Simulation summary

orthorhombic ordered Hf₀.₅Zr₀.₅N [Pmmn, #59], neutral nitrogen vacancy (V_N), 32-atom cell, from the pure elements by PBEsol → formation enthalpy 3.59 eV